{"compound": "Ga3PdSr2", "space_group": "Pmm2", "method": "HSE06 hybrid DFT", "density of states within about 0.2 eV of the Fermi level [states/eV per atom]": 0.471}
{"compound": "Cu3Sc", "space_group": "P6_3/mmc", "method": "HSE06 hybrid DFT", "density of states within about 0.2 eV of the Fermi level [states/eV per atom]": 0.448}
{"compound": "Ga3NPSb", "space_group": "P3m1", "system": "shear strain of +1.5% between the [0001] and [11-20] directions", "method": "GGA-PBEsol", "density of states within about 0.2 eV of the Fermi level [states/eV per atom]": 0.179, "energy relative to the unstrained cell [meV/atom]": 0.400, "shear stress [GPa]": 0.440}
{"compound": "Cd3IrAu2", "space_group": "P4/mmm", "method": "DFT-LDA", "density of states within about 0.2 eV of the Fermi level [states/eV per atom]": 0.372}
{"compound": "CaCo2O6", "space_group": "P-31m", "system": "+2.25% [11-20] uniaxial strain", "method": "r2SCAN+rVV10", "remark": "doubtful: the cells may differ in a second way, such as a distortion that only some of them made, so their differences needn't come from the stated change", "density of states within about 0.2 eV of the Fermi level [states/eV per atom]": 0.471}
{"compound": "CaGeZn", "space_group": "P6_3mc", "system": "at 0.5 GPa", "method": "r2SCAN meta-GGA", "remark": "doubtful: it relaxed to a cell whose proportions differ from the given one's by over 8%", "density of states within about 0.2 eV of the Fermi level [states/eV per atom]": 0.189}
{"compound": "GaMo6Sb", "space_group": "Pm-3", "method": "HSE06 hybrid DFT", "density of states within about 0.2 eV of the Fermi level [states/eV per atom]": 0.420}
{"compound": "PdSi", "space_group": "P4/nmm", "method": "OFR2", "density of states within about 0.2 eV of the Fermi level [states/eV per atom]": 0.231, "mean Fermi velocity [10⁵ m/s]": 7.169}
{"compound": "Ge2LaRh2", "space_group": "I4/mmm", "method": "WC", "density of states within about 0.2 eV of the Fermi level [states/eV per atom]": 0.558}
{"compound": "AgHfPt2", "space_group": "I4/mmm", "method": "HSE06 hybrid DFT", "density of states within about 0.2 eV of the Fermi level [states/eV per atom]": 0.274, "mean Fermi velocity [10⁵ m/s]": 7.478, "shear modulus (Hill average) [GPa]": 87.51, "Young's modulus (Hill average) [GPa]": 229.4, "elastic constant C11 [GPa]": 266.9, "elastic constant C12 [GPa]": 156.2}
{"compound": "BaIn2Ga2", "space_group": "I4/mmm", "system": "+3.6% biaxial strain in the (110) plane, other dimensions held", "method": "HSE06 hybrid DFT", "density of states within about 0.2 eV of the Fermi level [states/eV per atom]": 0.233, "energy relative to the unstrained cell [meV/atom]": 20.20, "mean in-plane stress, positive in tension [GPa]": 3.147}
{"compound": "CuPtVW", "space_group": "Pmmm", "method": "revTPSS", "density of states within about 0.2 eV of the Fermi level [states/eV per atom]": 0.976, "mean Fermi velocity [10⁵ m/s]": 3.550}
{"compound": "Mg2Ti4CN", "space_group": "P-3m1", "method": "optB86b-vdW", "density of states within about 0.2 eV of the Fermi level [states/eV per atom]": 0.718}
{"compound": "Sn2YZn", "space_group": "P4/nmm", "method": "GGA-PBEsol", "density of states within about 0.2 eV of the Fermi level [states/eV per atom]": 0.412}
{"compound": "AlCTa2 MAX phase", "method": "AM05", "density of states within about 0.2 eV of the Fermi level [states/eV per atom]": 0.336}
{"compound": "Ta2WC2Si", "space_group": "I4mm", "method": "r2SCAN meta-GGA", "density of states within about 0.2 eV of the Fermi level [states/eV per atom]": 0.401, "Drude plasma energy (mean over directions) [eV]": 4.167, "Drude plasma energy (in the basal plane) [eV]": 5.040, "Drude plasma energy (along c) [eV]": 1.139, "resistivity times mean free path, ρλ (mean over directions) [10⁻¹⁶ Ω m²]": 13.64, "resistivity times mean free path, ρλ (in the basal plane) [10⁻¹⁶ Ω m²]": 9.506}
{"compound": "VW3", "space_group": "P4/mmm", "method": "HSE12", "density of states within about 0.2 eV of the Fermi level [states/eV per atom]": 0.272, "mean Fermi velocity [10⁵ m/s]": 8.313, "shear modulus (Hill average) [GPa]": 131.2, "Young's modulus (Hill average) [GPa]": 344.9, "elastic constant C11 [GPa]": 477.7, "elastic constant C12 [GPa]": 258.1}
{"compound": "Au2BaSb2", "space_group": "P2_1/m", "method": "GGA-PBEsol", "density of states within about 0.2 eV of the Fermi level [states/eV per atom]": 0.346}
{"compound": "Se4Sn3Te2", "space_group": "P-3m1", "method": "PBEsol+SOC", "density of states within about 0.2 eV of the Fermi level [states/eV per atom]": 0.238}
{"compound": "Ge3IrLa", "space_group": "I4mm", "method": "DFT-LDA", "density of states within about 0.2 eV of the Fermi level [states/eV per atom]": 0.303}
{"compound": "RhSbSr", "space_group": "P6_3/mmc", "method": "r2SCAN+rVV10", "density of states within about 0.2 eV of the Fermi level [states/eV per atom]": 0.845}
{"compound": "HfZr2N", "space_group": "C2", "system": "+1% uniaxial strain along [100]", "method": "r2SCAN meta-GGA", "density of states within about 0.2 eV of the Fermi level [states/eV per atom]": 0.452, "energy relative to the unstrained cell [meV/atom]": 1.041, "uniaxial stress, positive in tension [GPa]": 1.793}
{"compound": "AsBiLu2", "space_group": "R-3m", "method": "r2SCAN meta-GGA", "density of states within about 0.2 eV of the Fermi level [states/eV per atom]": 0.139}
{"compound": "BaCaIn2O2Sr4", "space_group": "I4/mmm", "system": "shear strain of +1.12% between the [001] and [100] directions", "method": "optB88-vdW", "density of states within about 0.2 eV of the Fermi level [states/eV per atom]": 0.828}